We ran LDA on alpha-bismuth(11-20) surface (6.9 Å film) and found that its ionization potential (IP) is 4.69 eV.

We ran PBE+D3(BJ) on As substituting for S (6-fold site) in Sb2S3 in R-3m (under +1.5% of biaxial strain in the (0001) plane, 1 in 21) and found that its a is 3.938 Å, its c lattice constant is 26.63 Å, its average distance from the dopant site to its 6 nearest neighbors is 2.857 Å and its change in cell volume per atom is -0.506 %.

We ran PBEsol on the (010) surface of Nb2AsP in Imm2 (3.4 Å film) and found that its ionization potential (IP) is 4.92 eV.

When ordered Hg0.75Zn0.25Se0.5Te0.5 in Cm is calculated with PBEsol, the average distance from Se to its 4 nearest neighbors is 2.627 Å.

When Li2ScBiS4(010) surface in C2/m (9.5 Å film) is calculated with PBE, the electron affinity (EA) is 3.93 eV.

We ran PBE on the point defect v_Ga[0] in spinel cadmium gallate in Fd-3m (28-atom cell) and found that its net spin magnetic moment per cell is 2.998 μ_B and its maximum local spin moment is 0.364 μ_B.

When Ru2CoNi3Al6(010) surface in Cmmm (18.7 Å film) is calculated with r2SCAN+rVV10, the work function is 5.00 eV.

When Na2RuO3 in C2/m is calculated with PBEsol, the DOS within ~0.4 eV of E_F is 0.430 states/eV per atom, the spin polarisation near the Fermi level is -51.36 % and the maximum local spin moment is 1.099 μ_B.